{"compound": "an isolated pair of neutral Se and Y atoms", "system": "lowest electronic state found, classical scattering by the repulsive part of the potential, Y striking Se at rest, by laboratory energy", "method": "scalar-relativistic r2SCAN", "remark": "not checked against measurements", "cross-section for nuclear stopping at an energy of 213 eV [eV Å²]": 498, "cross-section for nuclear stopping at an energy of 638 eV [eV Å²]": 907, "cross-section for nuclear stopping at an energy of 2126 eV [eV Å²]": 1580, "cross-section for nuclear stopping at an energy of 6377 eV [eV Å²]": 2520}
{"compound": "isolated neutral Nb–Tc diatomic system", "system": "lowest electronic state found, classical scattering by the repulsive part of the potential, Tc striking Nb at rest, by laboratory energy", "method": "scalar-relativistic r2SCAN", "remark": "not checked against measurements", "cross-section for nuclear stopping at an energy of 205 eV [eV Å²]": 444, "cross-section for nuclear stopping at an energy of 616 eV [eV Å²]": 910, "cross-section for nuclear stopping at an energy of 2054 eV [eV Å²]": 1780, "cross-section for nuclear stopping at an energy of 6161 eV [eV Å²]": 2820}
{"compound": "an isolated pair of neutral Mn and Nb atoms", "system": "lowest electronic state found, classical scattering by the repulsive part of the potential, Mn striking Nb at rest, by laboratory energy", "method": "scalar-relativistic r2SCAN", "remark": "not checked against measurements", "cross-section for nuclear stopping at an energy of 159 eV [eV Å²]": 259, "cross-section for nuclear stopping at an energy of 477 eV [eV Å²]": 515, "cross-section for nuclear stopping at an energy of 1591 eV [eV Å²]": 996, "cross-section for nuclear stopping at an energy of 4774 eV [eV Å²]": 1550}
{"compound": "isolated neutral Sn–Xe diatomic system", "system": "lowest electronic state found, classical scattering by the repulsive part of the potential, Sn striking Xe at rest, by laboratory energy", "method": "scalar-relativistic r2SCAN", "remark": "not checked against measurements", "cross-section for nuclear stopping at an energy of 190 eV [eV Å²]": 575, "cross-section for nuclear stopping at an energy of 571 eV [eV Å²]": 1080, "cross-section for nuclear stopping at an energy of 1904 eV [eV Å²]": 2030, "cross-section for nuclear stopping at an energy of 5712 eV [eV Å²]": 3230}
{"compound": "isolated neutral Be–Ge diatomic system", "system": "lowest electronic state found, classical scattering by the repulsive part of the potential, Be striking Ge at rest, by laboratory energy", "method": "scalar-relativistic r2SCAN", "remark": "not checked against measurements", "cross-section for nuclear stopping at an energy of 112 eV [eV Å²]": 42.4, "cross-section for nuclear stopping at an energy of 337 eV [eV Å²]": 66.4, "cross-section for nuclear stopping at an energy of 1124 eV [eV Å²]": 93.4, "cross-section for nuclear stopping at an energy of 3372 eV [eV Å²]": 109}
{"compound": "isolated neutral F–Sr diatomic system", "system": "lowest electronic state found, classical scattering by the repulsive part of the potential, Sr striking F at rest, by laboratory energy", "method": "scalar-relativistic r2SCAN", "remark": "not checked against measurements", "cross-section for nuclear stopping at an energy of 561 eV [eV Å²]": 455, "cross-section for nuclear stopping at an energy of 1684 eV [eV Å²]": 826, "cross-section for nuclear stopping at an energy of 5612 eV [eV Å²]": 1360, "cross-section for nuclear stopping at an energy of 16836 eV [eV Å²]": 1820}
{"compound": "isolated neutral O–P diatomic system", "system": "lowest electronic state found, classical scattering by the repulsive part of the potential, O striking P at rest, by laboratory energy", "method": "scalar-relativistic r2SCAN", "remark": "not checked against measurements", "cross-section for nuclear stopping at an energy of 152 eV [eV Å²]": 137, "cross-section for nuclear stopping at an energy of 455 eV [eV Å²]": 230, "cross-section for nuclear stopping at an energy of 1517 eV [eV Å²]": 315, "cross-section for nuclear stopping at an energy of 4550 eV [eV Å²]": 375}
{"compound": "an isolated pair of neutral Se and W atoms", "system": "lowest electronic state found, classical scattering by the repulsive part of the potential, W striking Se at rest, by laboratory energy", "method": "scalar-relativistic r2SCAN", "remark": "not checked against measurements", "cross-section for nuclear stopping at an energy of 333 eV [eV Å²]": 670, "cross-section for nuclear stopping at an energy of 998 eV [eV Å²]": 1290, "cross-section for nuclear stopping at an energy of 3328 eV [eV Å²]": 2410, "cross-section for nuclear stopping at an energy of 9984 eV [eV Å²]": 4060}
{"compound": "an isolated pair of neutral Ga and As atoms", "system": "lowest electronic state found, classical scattering by the repulsive part of the potential, As striking Ga at rest, by laboratory energy", "method": "scalar-relativistic r2SCAN", "remark": "not checked against measurements", "cross-section for nuclear stopping at an energy of 207 eV [eV Å²]": 381, "cross-section for nuclear stopping at an energy of 622 eV [eV Å²]": 727, "cross-section for nuclear stopping at an energy of 2075 eV [eV Å²]": 1370, "cross-section for nuclear stopping at an energy of 6224 eV [eV Å²]": 2110}
{"compound": "an isolated pair of neutral Si and Cl atoms", "system": "lowest electronic state found, classical scattering by the repulsive part of the potential, Si striking Cl at rest, by laboratory energy", "method": "scalar-relativistic r2SCAN", "remark": "not checked against measurements", "cross-section for nuclear stopping at an energy of 179 eV [eV Å²]": 279, "cross-section for nuclear stopping at an energy of 538 eV [eV Å²]": 444, "cross-section for nuclear stopping at an energy of 1792 eV [eV Å²]": 658, "cross-section for nuclear stopping at an energy of 5377 eV [eV Å²]": 822}
{"compound": "isolated neutral Co–Nb diatomic system", "system": "lowest electronic state found, classical scattering by the repulsive part of the potential, Nb striking Co at rest, by laboratory energy", "method": "scalar-relativistic r2SCAN", "remark": "not checked against measurements", "cross-section for nuclear stopping at an energy of 258 eV [eV Å²]": 436, "cross-section for nuclear stopping at an energy of 773 eV [eV Å²]": 855, "cross-section for nuclear stopping at an energy of 2576 eV [eV Å²]": 1660, "cross-section for nuclear stopping at an energy of 7729 eV [eV Å²]": 2640}
{"compound": "isolated neutral Ne–Re diatomic system", "system": "lowest electronic state found, classical scattering by the repulsive part of the potential, Re striking Ne at rest, by laboratory energy", "method": "scalar-relativistic r2SCAN", "remark": "not checked against measurements", "cross-section for nuclear stopping at an energy of 1023 eV [eV Å²]": 601, "cross-section for nuclear stopping at an energy of 3068 eV [eV Å²]": 1070, "cross-section for nuclear stopping at an energy of 10227 eV [eV Å²]": 1880, "cross-section for nuclear stopping at an energy of 30682 eV [eV Å²]": 2810}
{"compound": "isolated neutral In–Pb diatomic system", "system": "lowest electronic state found, classical scattering by the repulsive part of the potential, In striking Pb at rest, by laboratory energy", "method": "scalar-relativistic r2SCAN", "remark": "not checked against measurements", "cross-section for nuclear stopping at an energy of 155 eV [eV Å²]": 419, "cross-section for nuclear stopping at an energy of 466 eV [eV Å²]": 836, "cross-section for nuclear stopping at an energy of 1554 eV [eV Å²]": 1610, "cross-section for nuclear stopping at an energy of 4662 eV [eV Å²]": 2720}
{"compound": "an isolated pair of neutral Ni and I atoms", "system": "lowest electronic state found, classical scattering by the repulsive part of the potential, Ni striking I at rest, by laboratory energy", "method": "scalar-relativistic r2SCAN", "remark": "not checked against measurements", "cross-section for nuclear stopping at an energy of 146 eV [eV Å²]": 272, "cross-section for nuclear stopping at an energy of 439 eV [eV Å²]": 528, "cross-section for nuclear stopping at an energy of 1463 eV [eV Å²]": 978, "cross-section for nuclear stopping at an energy of 4388 eV [eV Å²]": 1550}
{"compound": "isolated neutral V–Hf diatomic system", "system": "lowest electronic state found, classical scattering by the repulsive part of the potential, V striking Hf at rest, by laboratory energy", "method": "scalar-relativistic r2SCAN", "remark": "not checked against measurements", "cross-section for nuclear stopping at an energy of 129 eV [eV Å²]": 173, "cross-section for nuclear stopping at an energy of 386 eV [eV Å²]": 339, "cross-section for nuclear stopping at an energy of 1285 eV [eV Å²]": 651, "cross-section for nuclear stopping at an energy of 3856 eV [eV Å²]": 1060}
{"compound": "an isolated pair of neutral F and Cd atoms", "system": "lowest electronic state found, classical scattering by the repulsive part of the potential, F striking Cd at rest, by laboratory energy", "method": "scalar-relativistic r2SCAN", "remark": "not checked against measurements", "cross-section for nuclear stopping at an energy of 117 eV [eV Å²]": 90.0, "cross-section for nuclear stopping at an energy of 351 eV [eV Å²]": 159, "cross-section for nuclear stopping at an energy of 1169 eV [eV Å²]": 265, "cross-section for nuclear stopping at an energy of 3507 eV [eV Å²]": 369}